Ru₃Re (space group P6₃/mmc, hexagonal) by revPBE → density of states within about 0.2 eV of the Fermi energy 0.679 states/eV per atom